Calculated properties

When S on Si's site near the interface of SiO2 on Si0.75Ge0.25(001) strained to Si (3.9 Å into the Si0.75Ge0.25 from interface 1) is calculated with DFT-HSE06 (remark: one site in one model; one charge is only metastable; this method missed its lab check), the transition level above valence band of Si0.75Ge0.25 (+2/+1) is -0.05 eV.